Computed values

r²SCAN predicts that PtF2 (space group P42/mnm) has a near-Fermi-level density of states (DOS, window half-width ≈ 0.2 eV) of 0.754 states/eV per atom.
DFT-LDA gives ordered CdS0.25Se0.5Te0.25 (space group Pmm2) a near-Fermi-level density of states (DOS, window half-width ≈ 0.2 eV) of 0.227 states/eV per atom.
rev-vdW-DF2 predicts that Si2C3 (space group Imma) (at 6 GPa) (remark: doubtful: the k-mesh, or the interpolation on it, may be too coarse) has a near-Fermi-level density of states (DOS, window half-width ≈ 0.2 eV) of 0.230 states/eV per atom.
MS2 predicts that HfNi2Si2 (space group I4/mmm) has a near-Fermi-level density of states (DOS, window half-width ≈ 0.2 eV) of 0.516 states/eV per atom.
PBE+SOC predicts that LiRuY2 (space group Fm-3m) has a near-Fermi-level density of states (DOS, window half-width ≈ 0.2 eV) of 0.634 states/eV per atom and an average Fermi velocity of 4.484 10⁵ m/s.
r²SCAN predicts that Co2ZrSi2 (space group I4/mmm) (-1% biaxial strain in the (110) plane) has a near-Fermi-level density of states (DOS, window half-width ≈ 0.2 eV) of 0.439 states/eV per atom, an energy relative to the unstrained structure of 3.740 meV atom⁻¹ and a ⟨σ_∥⟩ (tension positive) of -4.551 GPa.
GGA-PBE gives KYPt2Sb2 (space group Pmm2) a near-Fermi-level density of states (DOS, window half-width ≈ 0.2 eV) of 0.335 states/eV per atom.
GGA-PBE gives IrZn (space group P63/mmc) (on the lattice of IrSn) (remark: doubtful) a near-Fermi-level density of states (DOS, window half-width ≈ 0.2 eV) of 1.445 states/eV per atom and an average Fermi velocity of 2.968 10⁵ m/s.
LAK gives Au3Sn2Sb2 (space group Cm) a near-Fermi-level density of states (DOS, window half-width ≈ 0.2 eV) of 0.368 states/eV per atom.
rSCAN gives NbPI (space group P-6m2) a near-Fermi-level density of states (DOS, window half-width ≈ 0.2 eV) of 0.885 states/eV per atom.
GGA-PBE gives TiHfCN (space group P4/mmm) (+2.25% biaxial strain in the (001) plane, other dimensions held) a near-Fermi-level density of states (DOS, window half-width ≈ 0.2 eV) of 0.309 states/eV per atom, an average Fermi velocity of 6.439 10⁵ m/s, an energy relative to the unstrained structure of 21.89 meV atom⁻¹ and a ⟨σ_∥⟩ (tension positive) of 13.46 GPa.
DFT-LDA predicts that HfSnSe2Te2 (space group Pm) has a near-Fermi-level density of states (DOS, window half-width ≈ 0.2 eV) of 0.245 states/eV per atom.